formula  space group  system  method  remark  result
the transition state of the gas-phase protolysis Rh(CH2CHCH2)3 + CH3SH → Rh(CH2CHCH2)2(CH3S) + CH3CHCH2  -  singlet path  ωB97X-D3(BJ)  -  breaking Rh–C bond length 2.26 Å; MBO of the breaking Rh–C bond 0.72; breaking H–S bond length 1.61 Å; MBO of the breaking H–S bond 0.50; length of the forming Rh–S bond 2.35 Å; Mayer bond order between the bond-forming Rh and S atoms 0.67
hydroxylated α-Al2O3(0001), with 15.3 bridging OH per nm²  -  C atom (in C12H29N3Ta; bonded to N and 3 C) of the adsorbed product of the step O-H* + Ta(NtBu)(NEt2)3 → O-Ta(NtBu)(NEt2)2* + HNEt2, coverage 0.73 per nm²  r2SCAN on r2SCAN+rVV10 geometries  the product may have lower forms  Bader atomic charge q(C) in the electronic ground state 0.49 e; q_Bader(C) with the core hole (hole charge included) -0.64 e; adsorbate's uptake of Bader electrons in response to core ionisation (overstates the charge transfer) 0.14
reaction RuCp2* → Ru(cyclo[CCHCHCHCH])(Cp)* + H* on Al-terminated RuAl(100) precovered with 16.1 H per nm²  -  periodic surface cell of 1.61 square nanometres  harmonic transition-state theory on r2SCAN+rVV10//rev-vdW-DF2  the same calculation in rev-vdW-DF2 missed its lab check on clean surfaces' barriers; the barrier may be too high, as the path starts above the reactants' lowest state; the barrier may be too low, as DFT didn't follow the whole path; any barrier to entering the layer is left out; may be too fast, as any rise to the separated fragments isn't counted  log10 γ (reaction probability per gas-phase collision with the surface, no blocking by the layer, 300 °C) 0.0
wurtzite OZn  P63mc, hexagonal  Pt incorporated on the Zn sublattice, q = -1, S = 1/2, Pt displaced from the lattice site  DFT (r2SCAN)  -  Pt–O distance for the 2 nearest O atoms among the neighbors of Pt and of its initial site 2.05 Å; longitudinal force constant between Pt and each of the 2 nearest O atoms neighboring it or its starting site 10.9 eV/Å²; interatomic distance from Pt to its 3rd nearest O among the neighbours of Pt and of its original site 2.36 Å; Pt–O stretching force constant for the 3rd nearest O among the neighbors of Pt and of its initial site 1.8 eV/Å²; interatomic distance between Pt and the 4th nearest of the oxygen atoms neighboring it or its starting position 2.83 Å; stretching constant k(Pt–O) for the 4th nearest O among atoms neighboring Pt or its starting site 0.7 eV/Å²
abstraction SiH(CH3)3(g) + Br(g) → Si(CH3)3(g) + HBr(g)  -  -  CCSD(T)//ωB97X-D3(BJ)  -  heat of reaction ΔH at 298 K 30.1 kJ mol⁻¹
molybdenum 3-mer on clean hexagonal La2O3(0001)  -  lowest-energy flat-lying configuration  r2SCAN+rVV10  -  minimum Mo-Mo interatomic distance in the cluster 2.25 Å; nearest-neighbor distance to a surface O atom 2.11 Å; q_B(cluster) 0.30 e; total Hirshfeld spin moment of the cluster 1.5 Bohr magnetons; cluster–substrate binding energy excluding the relaxation of the detached cluster (positive = bound) 5.00 eV
a-Si:H (10% H, H12Si108 cell)  -  reaction Si-H + HBr → Si-Br + H2 of one molecule with one Si-H bond, one bond of length 1.5 Å picked for a low product, attacked Si linked to 1 H and 3 Si, leaving H linked to 1 Si  rev-vdW-DF2 on r2SCAN+rVV10 geometries  barely checked against measurements; a learned potential made the glass; some cells of the glass have a lower form; probably about 0.2 eV too low, to judge by coupled cluster on molecules  ΔE‡ (relative to the separated gas molecule and glass) 0.75 eV
Si(100)-(2×1), with one Cl on each dimer atom  -  etch step (*Si)2(*SiCl)SiCl + Cl(g) → (*Si)2SiCl2 + *SiCl• (Cl• breaking the Si-Si dimer bond; biaxially strained by -2%), 1.14 nm² cell  HSE06-D3(BJ)//r2SCAN+rVV10 with a CCSD(T) cluster correction  not checked against measurements; without the halogen atom's spin-orbit coupling  ΔE_ads before reaction (negative if bound) -0.09 eV; reaction energy relative to the separated reactants -1.16 eV
uncovered (110) face of molybdenum  -  band of the antisymmetric C-H stretch of CH2 bonded to C and three Mo (one mode per cell) at the reacting site before the step Et* + H* → C2H6 (earlier: C2H6 dissociates at a bond to H), slab model with a cell area of 1.1 nm²  DFT (PBEsol)  -  ⟨d⟩ of the stretching bonds 1.145 Å
single GaSe-type AlS layer on a single HfS2 layer in antiparallel orientation and AbC AccA registry  -  registry given bottom first, anions in caps, strained to a shared lattice constant a  HSE06 on r2SCAN+rVV10 geometries  not checked against measurements  calculated bandgap energy 1.65 eV
(0001) surface of β-Si3N4 covered with NH2 (6.0 nm⁻²) and NH (6.0 nm⁻²)  -  reaction N-H* + SiH2Me2 → N-SiHMe2* + H2 (first ligand exchange), computational cell spanning 1.50 nm^2  transition-state theory on HSE06-D3(BJ)//r2SCAN+rVV10 with a CCSD(T) cluster correction  r2SCAN+rVV10 missed its lab check on barriers  log10 of the pseudo-first-order rate constant (s⁻¹) for reaction of a free site with the gas at 1 Torr and 100 °C -15.5; log10 of the pseudo-first-order rate constant (s⁻¹) for reaction of a free site with the gas at 1 Torr and 200 °C -12.1; log10 of the pseudo-first-order rate constant (s⁻¹) for reaction of a free site with the gas at 1 Torr and 300 °C -9.8; log10 of the pseudo-first-order rate constant (s⁻¹) for reaction of a free site with the gas at 1 Torr and 400 °C -8.2; log10(k_f/s⁻¹) at 100 °C starting from the adsorbed pre-reaction complex -8.7; log10(k_f/s⁻¹) at 200 °C starting from the adsorbed pre-reaction complex -4.3
(100)-oriented Si0.5Ge0.5 with a bare surface (tilted dimers, p(2×2) superstructure)  -  surface Ge atom (bonded to 3 Si, and to Sn of the adsorbate; 0.5 Å below the adsorbate-free surface's top heavy atom) beside reacted Sn(NMe2)4 (split into C6H18N3Sn (on Ge and Si) and C2H6N (on Si)), 0.82 nm⁻² coverage  r2SCAN on r2SCAN+rVV10 geometries  one random arrangement of the alloy; other products may be lower  Bader atomic charge q(Ge) in the electronic ground state -0.39 e; q_Bader(Ge) with the core hole (hole charge included) -0.93 e